DFT results

* Ag11CuSn4 in Fmm2, substitutional As impurity at the Sn site (site 1 of 2), 1-in-8 replacement: vdW-DF-cx density of states within about 0.4 eV of the Fermi level 0.273 states/eV per atom
* NbSe4W in C2/m: r²SCAN+rVV10 (remark: doubtful) density of states within about 0.4 eV of the Fermi level 0.428 states/eV per atom
* MgB2Si2 in P21/c, neutral Si-on-Mg antisite, 30-atom cell: rSCAN density of states within about 0.4 eV of the Fermi level 0.259 states/eV per atom
* ordered Ta0.5Nb0.5C in C2/m: r²SCAN+SOC density of states within about 0.4 eV of the Fermi level 0.333 states/eV per atom
* C6Li in Cmmm, substitutional B impurity at the C site, 1-in-24 replacement: PBE+D3 density of states within about 0.4 eV of the Fermi level 0.142 states/eV per atom
* Cr3Si (trichromium silicide) in Pm-3n, neutral Cr on the Si site, 32-atom simulation cell: DFT-LDA density of states within about 0.4 eV of the Fermi level 0.782 states/eV per atom
* Se4VW in P-6m2, neutral vanadium on the W site, 24-atom simulation cell: r2SCAN meta-GGA density of states within about 0.4 eV of the Fermi level 0.274 states/eV per atom, spin polarisation near the Fermi level -25.08 %, net spin moment of the cell 4.502 μB, largest spin moment on one atom 1.105 μB
* Ti3Ta2Si3 in Ama2: DFT (PBEsol) density of states within about 0.4 eV of the Fermi level 0.766 states/eV per atom